{"formula": "orthorhombic ZnGeN2", "sg": "Pna21", "case": "(100) slab, 5.4 Å thick film", "xc": "DFT-PBEsol", "IP [eV]": 5.75}
{"formula": "InAl2P3", "sg": "Imm2", "case": "neutral aluminum vacancy, 30 atoms per supercell", "xc": "DFT-PBEsol", "average outward displacement of the defect's nearest neighbors [angstrom]": -0.179, "max. displacement of host atoms [angstrom]": 0.257}
{"formula": "Mg2TiSnO6", "sg": "R3", "xc": "mBJ", "directionally averaged hole effective mass (harmonic mean) [m0]": 2.071}
{"formula": "K2RhF6", "case": "(10-10)-oriented film, roughly 10 Å in thickness, outermost K sites occupied by Na", "xc": "DFT-PBEsol", "avg. NN distance rNN [angstrom]": 2.047, "separation of the outermost nuclei along the surface normal [angstrom]": 8.194, "dNN between a substituted site and the rest of the film [angstrom]": 2.332}
{"formula": "Pb6S5Se", "sg": "P-3m1", "case": "(10-10) slab, 11.1 Å thick film", "xc": "LAK", "electron affinity χ [eV]": 3.83}
{"formula": "Nb2AsP", "sg": "Imm2", "case": "(010) slab, 3.4 Å thick film", "xc": "DFT-PBE", "remark": "doubtful: it includes the strain energy of another functional's geometry", "surface formation energy [J m-2]": 1.81}
{"formula": "In3GaAlAs5", "sg": "R3m", "case": "(11-20) slab, 8.4 Å thick film", "xc": "DFT-PBE", "electron affinity χ [eV]": 3.74}
{"formula": "Sn", "case": "(111)-oriented film, ~8 Å thick", "xc": "DFT-PBEsol", "calculated bandgap energy [eV]": 0.00}